the oxygen vacancy after N addition in the near-interface region of Al2O3 (amorphous) on In2O3(001) (bixbyite) (2.4 Å inside the bixbyite In2O3 layer, measured from interface 1) was studied in HSE06 hybrid DFT (remark: one site in one model; a metastable level; the defect moves or rebonds away from this site; includes a wider rearrangement of the stack; this method missed its lab check), where its +3/+2 transition level above the VBM of bixbyite In2O3 equals 2.07 eV.